DFT results

| crystal | method | reactant As-Br distance to the leaving group [Å] | cumulative Wiberg-Mayer bond order of the leaving ligand to the remaining fragment | relaxed force constant of the dissociating bond [N/m] | QTAIM charge of the leaving ligand in the reactant [e] | vertical bond dissociation energy, electronic energy only [kJ mol⁻¹] |
|---|---|---|---|---|---|---|
| the gas-phase reaction AsBr2 → AsBr + Br | PBE0-D3(BJ) | 2.313 | 1.07 | 203 | -0.36 | 274 |